Compound, Symmetry, Method, Result
K4W2O6S2·3H2O, C2/c, an optimally tuned hybrid (PBE-based), tuned short-range exact-exchange mixing parameter 39.8 %; spatial spread of the Wannier orbital on which the hybrid functional is tuned 3.86 Å²
RbSr2Nb3O10, "P4/mmm, No. 123", DFT-PBE, crystallographic density Dx 4.80 g/cm3; E_compound − E_competing phases 2 meV per atom; cohesion energy 6.31 eV/atom